| Crystal | Symmetry | Functional | DOS near E$_{F}$ (about ±0.2 eV) [states/eV per atom] |
|---|---|---|---|
| AlCu | R-3m | LDA | 0.318 |